First-principles data

Within MS1, In5Sn3 (space group P4/mmm) is found to have a DOS within ~0.4 eV of E_F of 0.456 states/eV per atom.

Within HSE06, hexagonal GaZr4PN2 (space group P-6m2, No. 187) is found to have a DOS within ~0.4 eV of E_F of 0.247 states/eV per atom.

orthorhombic Al5Ag2RhCo2 (space group Amm2, No. 38) was studied in SCAN, where its DOS within ~0.4 eV of E_F equals 0.320 states/eV per atom.

Within r²SCAN, Co_Rh in tetragonal Zn2RhY3 (space group P4/mmm, No. 123) (1 out of 4) is found to have a DOS within ~0.4 eV of E_F of 0.631 states/eV per atom, a near-E_F spin polarization of 0.36 %, a total spin magnetic moment of the cell of 0.762 μ_B and a highest spin magnetic moment among all atomic sites of 1.610 μ_B.

Within r²SCAN, Zn substituting for Al in Mn3Co4Al (space group I4/mmm) (1 in 4) is found to have a DOS within ~0.4 eV of E_F of 0.776 states/eV per atom, a near-E_F spin polarization of 40.80 %, a total spin magnetic moment of the cell of 47.67 μ_B and a highest spin magnetic moment among all atomic sites of 3.153 μ_B.

Bi substituting for Sb in CuSbAs2 (space group I-42d) (1 in 8) was studied in r²SCAN, where its DOS within ~0.4 eV of E_F equals 0.208 states/eV per atom.

Within PBEsol, tetragonal AuNiPt4 (space group P4/mmm, No. 123) is found to have a DOS within ~0.4 eV of E_F of 1.235 states/eV per atom, a near-E_F spin polarization of -12.76 % and a highest spin magnetic moment among all atomic sites of 0.694 μ_B.

Within BLYP, Pd substituting for Ni in ZrNi2Sb (space group P63/mmc) (1 in 16) is found to have a DOS within ~0.4 eV of E_F of 0.618 states/eV per atom.

Pb substituting for Sb in Ca5Sb3 (space group P63/mcm) (1 in 12) was studied in r²SCAN+SOC, where its DOS within ~0.4 eV of E_F equals 0.250 states/eV per atom.

Neutral Al_Ti in tetragonal AlPt2TiSr (space group I-4m2, No. 119) (25-atom simulation cell) was studied in HSE06, where its DOS within ~0.4 eV of E_F equals 0.586 states/eV per atom.

Within HSE06, monoclinic Al6Ir5 (space group C2/m, No. 12) is found to have a DOS within ~0.4 eV of E_F of 0.197 states/eV per atom.

Neutral C_i in hexagonal Co3Rh (space group P63/mmc, No. 194) (24-atom simulation cell) was studied in HSE06 (remark: doubtful: the cells may be in different spin or electronic states, so their differences needn't come from the stated change), where its DOS within ~0.4 eV of E_F equals 0.349 states/eV per atom, its near-E_F spin polarization equals -37.81 %, its total spin magnetic moment of the cell equals 41.04 μ_B and its highest spin magnetic moment among all atomic sites equals 2.185 μ_B.

Within optB88-vdW, Sc3Zr3MnSb2 (space group P-62m) is found to have a DOS within ~0.4 eV of E_F of 1.109 states/eV per atom, a near-E_F spin polarization of 12.78 % and a highest spin magnetic moment among all atomic sites of 1.490 μ_B.

Within r²SCAN, Ge_C (site 2 of 5) in orthorhombic MoTa2Zr2C5 (space group Imm2, No. 44) (1 out of 15) is found to have a DOS within ~0.4 eV of E_F of 0.288 states/eV per atom.

Within PBEsol, tetragonal ordered Pt3Si0.75Ge0.25 (space group P-42m, No. 111) is found to have a DOS within ~0.4 eV of E_F of 0.387 states/eV per atom and a maximum zone-centre vibrational frequency of the computational cell of 407.7 cm^-1.

Within r²SCAN+SOC, neutral V_Y in tetragonal Al2ZnPtY (space group I4mm, No. 107) (25-atom simulation cell) is found to have a DOS within ~0.4 eV of E_F of 0.460 states/eV per atom.

Within r²SCAN-L, Cu substituting for Pt in NbRuPt2 (space group P4/mmm) (25% Cu) is found to have a DOS within ~0.4 eV of E_F of 0.465 states/eV per atom.

Within mBEEF, LaZr7Si4 (space group Imma) (far pair) is found to have a DOS within ~0.4 eV of E_F of 0.712 states/eV per atom.

Within optB88-vdW, cubic Cu4RhCa (space group F-43m, No. 216) is found to have a DOS within ~0.4 eV of E_F of 0.404 states/eV per atom.

orthorhombic ordered Ba0.5Sr0.5Al2Ge2 (space group Cmmm, No. 65) was studied in SOGGA11, where its DOS within ~0.4 eV of E_F equals 0.229 states/eV per atom and its enthalpy of mixing ΔH_mix from the I4/mmm end members BaAl2Ge2 and SrAl2Ge2 equals 0.276 meV atom⁻¹.

Sn_Si (next to 5 Si, 1 Ta and 4 W) in tetragonal Mo2W2TaSi10 (space group I4/mmm, No. 139) (10% Sn doping) was studied in r²SCAN+rVV10, where its DOS within ~0.4 eV of E_F equals 0.188 states/eV per atom.

Neutral V_W (site 6 of 6) in orthorhombic W14TaZr (space group Cmmm, No. 65) (32-atom simulation cell) was studied in PBEsol, where its DOS within ~0.4 eV of E_F equals 0.517 states/eV per atom.

Pb_Ge (site 1 of 3) in tetragonal Rh5Ge7 (space group I4mm, No. 107) (1 out of 21) was studied in r²SCAN+SOC, where its DOS within ~0.4 eV of E_F equals 0.388 states/eV per atom.

Ga_Al in rhombohedral AlZn2AgLa4 (space group R-3m, No. 166) (1 out of 4) was studied in PBEsol, where its DOS within ~0.4 eV of E_F equals 0.929 states/eV per atom.

A neutral Pd vacancy (11-fold site) in PtPd5As (space group P4/mmm) (28-atom cell) was studied in r²SCAN+SOC, where its DOS within ~0.4 eV of E_F equals 0.734 states/eV per atom.

Within PBEsol, S_N in monoclinic SnLa2CaN (space group P2/m, No. 10) (1 out of 6) is found to have a DOS within ~0.4 eV of E_F of 0.553 states/eV per atom.

Within rVV10, neutral V_Se (site 3 of 3) in trigonal TaHfSe3Te (space group P3m1, No. 156) (24-atom simulation cell) is found to have a DOS within ~0.4 eV of E_F of 0.435 states/eV per atom.

Fe substituting for Mo in TiTaMoRh (space group F-43m) (1 in 8) was studied in TASK, where its DOS within ~0.4 eV of E_F equals 0.498 states/eV per atom and its near-E_F spin polarization equals 3.89 %.

Within HSE06, neutral V_Ni in hexagonal Ni2BaSi (space group P63/mmc, No. 194) (32-atom simulation cell) is found to have a DOS within ~0.4 eV of E_F of 0.502 states/eV per atom.

orthorhombic MoSc7N8 (space group Fmmm, No. 69) (pair in the close arrangement) was studied in HSE06, where its DOS within ~0.4 eV of E_F equals 0.067 states/eV per atom.

Within HSE06, monoclinic AuCu3Ag2I8 (space group C2, No. 5) is found to have a DOS within ~0.4 eV of E_F of 0.544 states/eV per atom.

Zn_Cu (site 1 of 2) in enargite-type Cu3SbS4 (1 out of 12) was studied in PBEsol, where its DOS within ~0.4 eV of E_F equals 0.380 states/eV per atom.